* KCaBO₃ [P6₃/mmc]: HSE06 theoretical smallest valence-to-conduction band separation at the same k-point 5.20 eV, theoretical electronic band gap Eg with SOC included 5.20 eV
* CoPt₃ [R3̄m]: r2SCAN elastic constant C11 439 GPa, elastic constant C12 180 GPa, elastic constant C13 165 GPa, elastic constant C33 357 GPa, elastic constant C44 55.1 GPa, elastic constant C14 14.8 GPa
* Cs₂Co(SO₄)₂·6H₂O [P2₁/c]: r2SCAN+U nearest-neighbour bond length d(H–O) 0.98 angstrom, nearest-neighbour bond length d(S–O) 1.48 angstrom, nearest-neighbour bond length d(Co–O) 2.08 angstrom, nearest-neighbour bond length d(Cs–O) 3.05 angstrom
* TlCuCoCl₆ [P1]: r2SCAN+U+rVV10 shifted to the HSE06 gap long-wavelength refractive index 2.32, high-frequency relative permittivity 5.39, refractive index n (λ = 589 nm) 2.04, optical birefringence (λ → ∞) 0.130, 589 nm birefringence 0.151, lowest photon energy with direct absorption coefficient α_dir ≥ 1 μm⁻¹ 1.37 eV
* K₄(O₂)₆Cl [Im3̄]: r2SCAN smallest oxygen–oxygen separation d_min 1.26 angstrom, nearest-neighbour bond length d(K–O) 2.77 angstrom, nearest-neighbour bond length d(K–Cl) 3.62 angstrom
* YInO3 [Pnma]: r2SCAN shifted to the HSE06 gap lowest photon energy with direct absorption coefficient α_dir ≥ 1 μm⁻¹ 4.74 eV, theoretical E_onset − Eg 0.46 eV, lowest photon energy with direct absorption coefficient α_dir ≥ 10 μm⁻¹ 5.41 eV, α_dir(589 nm) 0.00 per μm, ideal solar cell efficiency for a 0.5 μm thick absorber with direct absorption only 0.0 %
* CsSrLaBr6 [P-31c]: r2SCAN+rVV10 shifted to the HSE06 gap ordinary-ray index of refraction at a wavelength of 589 nm 1.69, refractive index n in the crystallographic c direction at λ = 589 nm 1.68
* Y₄Ni₃FeO₁₂ [P1̄]: r2SCAN+U magnetization 0.43 T, electron spin polarisation at εF 100 %
* Sr2Au7Sn [P-4m2]: r2SCAN mean Bader effective charge QB of Sr 1.49 e, mean Bader effective charge QB of Au -0.51 e, mean Bader effective charge QB of Sn 0.59 e
* Ca₂BiTaO₆ [P2₁/m]: r2SCAN avg. Bader vol. (Ca) 12.0 Å³, avg. Bader vol. (Bi) 17.3 Å³, avg. Bader vol. (Ta) 9.3 Å³, avg. Bader vol. (O) 14.3 Å³
* C21H18O7 [P1]: r2SCAN+rVV10 shifted to the HSE06 gap refractive index n at 25° from [100] (λ = 589 nm) 1.59, index of refraction at 589 nm along a principal axis tilted 35° from b 1.98, principal index of refraction at λ = 589 nm with vibration direction 18° from c 2.94
* Sr₃Pt₂Sb₄ [C2/m]: r2SCAN+rVV10 unscreened Drude plasma energy 2.55 eV, unscreened plasma energy (minimum over polarisation directions) 2.01 eV, energy of the lowest plasmon mode 12.91 eV, solar-weighted absorptance of an optically thick sample 52 %, light transmittance τv of a 10 nm layer 36 %, hyperbolic bandwidth 0.00 eV
* Mn₈Ru [I4/mmm]: r2SCAN total magnetic moment per atom 0.01 μB per atom
* K₂NaAsCl₆ [R3̄]: r2SCAN+rVV10 shifted to the HSE06 gap ordinary-ray index of refraction at a wavelength of 589 nm 1.94, refractive index n in the crystallographic c direction at λ = 589 nm 1.93
* Ca₃O₂(AsO₄) [Cmc2₁]: r2SCAN shifted to the HSE06 gap refractive index at 589 nm for light polarized along a 1.75, index of refraction for b-polarized light (589 nm) 1.73, refractive index n in the crystallographic c direction at λ = 589 nm 3.05
* Ba₆P₃Br₂Cl [P3̄m1]: r2SCAN+rVV10 ab-plane hole mass 3.3 mₑ, hole effective mass along the c axis 15 mₑ
* C₁₈H₁₅FO [Pc]: HSE06 theoretical smallest valence-to-conduction band separation at the same k-point 4.55 eV, theoretical electronic band gap Eg with SOC included 4.55 eV
* NbRhPtZn [I4̄m2]: r2SCAN bulk modulus 229 GPa
* ordered Rb₀.₅Na₀.₅GaBr₄ [R3̄]: r2SCAN+rVV10 splitting of the top two valence bands 0.00 eV
* ZrCoIrGa [F-43m]: r2SCAN mean Bader effective charge QB of Zr 1.64 e, mean Bader effective charge QB of Co -0.21 e, mean Bader effective charge QB of Ir -1.72 e, mean Bader effective charge QB of Ga 0.29 e
* RaBi₂F₁₂ [P1]: r2SCAN theoretical spin-orbit-corrected direct band-gap energy 3.29 eV
* MnPF [P1̄]: r2SCAN elastic constant C45 -2.3 GPa, elastic constant C46 1.3 GPa, elastic constant C56 -0.3 GPa
* YWGe₃ [P6₃/mmc]: r2SCAN mean Bader effective charge QB of Y 1.75 e, mean Bader effective charge QB of W 0.34 e, mean Bader effective charge QB of Ge -0.70 e
* K₃Rh₂O₆ [R3̄]: r2SCAN g(EF) 0.11 per eV per atom